DFT results

Calculations on V2ReCuAs2 [Imma] with WC (remark: doubtful: it includes the strain energy of another functional's geometry) yield an energy of mixing from VCuAs and VReAs in the P4/nmm structure of -47.25 meV/atom.